Task: estimate the PBEsol result for Al2PSb (space group P-4m2, no. 115) (under an applied pressure of 1 GPa) (remark: without LO-TO splitting).
Answer: highest phonon wavenumber at q = 0 (without LO–TO splitting) 392 1/cm

Q: What does PBE give for ScInAlN3 (space group P3m1) (remark: without LO-TO splitting)?
A: The highest phonon wavenumber at q = 0 (without LO–TO splitting) is 648 1/cm.